Simulation summary

r2SCAN gives RuFe17Cu12O40 (space group P-1) a K0 of 170 GPa.

r2SCAN+U predicts that VNb2O5 (space group Pca21) has a volume of 11.5 Å3/atom.

r2SCAN predicts that In2MgSrO5 (space group Pnnm) has a volume of 12.7 Å3/atom.

r2SCAN predicts that CrAl2S4 (space group Fd-3m) has a volume of 18.3 Å3/atom.